Computed values

ZrGaAl<sub>2</sub> (space group P4/mmm); r2SCAN meta-GGA; atomic volume: 17 A^3/atom
KCu<sub>15</sub>InGa<sub>8</sub>Al<sub>7</sub>Te<sub>32</sub> (space group P1); HSEsol; atomic volume: 27 A^3/atom
SmRu<sub>2</sub>Si<sub>2</sub> (space group Pnma); r2SCAN meta-GGA; atomic volume: 17 A^3/atom
LiSiSe<sub>2</sub> (space group P-1); r2SCAN meta-GGA; atomic volume: 25 A^3/atom
Mg2SnSiAs4 (space group I-4); r2SCAN+rVV10; atomic volume: 25 A^3/atom
LiIn<sub>2</sub>Al<sub>2</sub>As<sub>3</sub>Te<sub>2</sub> (space group I-4m2); r2SCAN+rVV10; atomic volume: 27 A^3/atom
W<sub>2</sub>NiP<sub>4</sub> (space group R-3m); r2SCAN meta-GGA; atomic volume: 15 A^3/atom
Bi<sub>2</sub>(TeO<sub>3</sub>)<sub>2</sub>IBr (space group P2<sub>1</sub>/c); HSE06 hybrid DFT; atomic volume: 22 A^3/atom